Simulation summary

| Crystal | Symmetry | System | Method | Result |
|---|---|---|---|---|
| 8H-ZnS | No. 186 | -0.8% biaxial strain in the (11-20) plane | Stillinger-Weber (force field) | strain energy per atom 0.776 meV atom⁻¹; average in-plane stress (σxx + σyy)/2 (tensile > 0) -0.818 GPa |
| BaInBO3F2 | No. 176 | - | PET-MAD-S 1.6+D3(BJ) (machine-learned potential) | elastic stiffness coefficient c44 37.04 GPa; VRH Poisson's ratio 0.290; longitudinal acoustic velocity (polycrystalline average) 4.716 km s⁻¹; aggregate shear-wave velocity VS 2.566 km s⁻¹; Debye temperature from elastic wave velocities 361.7 K |